Simulation summary

formula	symmetry	functional	remark	maximum atomic magnetic moment μ_max [Bohr magnetons]	magnetisation μ_0M [T]	E(lowest non-FM order) − E(FM) [meV per magnetic atom]
Ca₃Cu₅O₈	P4/mmm	r2SCAN+U	the magnetic order is undecided	0.67	0.06	-129.6